Calculated properties

Task: estimate the r²SCAN+rVV10 result for SiMe3(NHSiMe3) adsorbed on a free monolayer of MoS2 (coverage 0.72 per nm², intact).
Answer: nearest nonbonded approach of adsorbate H to surface S 2.88 Å